compound & case & method & remark & result \\
\hline
thermal ALD of NiSi2 on Si-terminated NiSi2(111) from Ni(iPr-dad)2, then Si2H6 & doses: 10 Pa for 2 s then 100 Pa for 10 s, with 5 s purges, iPr-dad: 1,4-diisopropyl-1,4-diazabutadiene & a mean-field microkinetic model on r²SCAN+rVV10//rev-vdW-DF2 (worse than guessing on published processes) & this model missed its lab check; growth from the precursor alone may be false; the model has no sink for the precursor's carbon, so any that stays limits growth; no growth of NiSi2, with solid Si3N4 favoured; that may be false, as this functional puts deposition too far uphill & net per-cycle Ni growth at 200 °C 0.00 atoms/nm²; net per-cycle Si growth at 200 °C 0.00 atoms/nm² \\
thermal ALD of NiSi on Ni/Si-terminated NiSi(111) from NiCl2, then SiH2I2 & doses: 10 Pa for 2 s then 100 Pa for 10 s, with 5 s purges & a mean-field microkinetic model on rev-vdW-DF2 (worse than guessing on published processes) & this model missed its lab check; growth from the precursor alone may be false; some by-products' volatility is assumed; by-products leave only because the model's crowding weakens their binding; unlimited, CVD-like growth from an endless supply of gas, off the film's composition; the amount may depend on the film's assumed reach & net per-cycle Ni growth at 400 °C 38 atoms/nm²; net per-cycle Si growth at 400 °C 63 atoms/nm² \\
Ni(CH2CHCH2)2/purge/SiHCl3/purge/H2/purge thermal ALD cycle for Ni2Si on δ-Ni2Si(100) (Ni-terminated, axes ordered b < a < c) & doses: 10 Pa for 2 s then 100 Pa for 10 s then 100 Pa for 10 s, with 5 s purges & a mean-field microkinetic model on RPBE//rev-vdW-DF2 (worse than guessing on published processes) & this model missed its lab check; growth from the precursor alone may be false; the precursor already loosens a ligand as it lands; the model has no sink for the precursor's carbon, so any that stays limits growth; unlimited, CVD-like growth from an endless supply of gas, off the film's composition, with solid C favoured & net per-cycle Ni growth at 100 °C 9.2 atoms/nm²; net per-cycle Si growth at 100 °C 0.20 atoms/nm²; net per-cycle Ni growth at 200 °C 4000 atoms/nm²; net per-cycle Si growth at 200 °C 2.0 atoms/nm²; net per-cycle Ni growth at 300 °C 130000 atoms/nm²; net per-cycle Si growth at 300 °C 57 atoms/nm² \\